InGaZnO4 in the amorphous state, In atom (bonded to 5 O; to 6 O without the defect; 3.70 Å from the defect) at interstitial H (charge -1; as a hydroxyl; nearest metals Ga at 2.2 Å, Zn at 2.3 Å, Ga at 2.7 Å, Ga at 2.7 Å and In at 3.0 Å)
functional: r²SCAN
remark: such values missed their lab check, which had only other elements; a learned potential made the glass; metals trap two of the electrons, and in HSE06 such forms are almost never as stable as charge +1
quadrupole coupling C_Q of ¹¹⁵In: 267 MHz
field-gradient asymmetry η: 0.49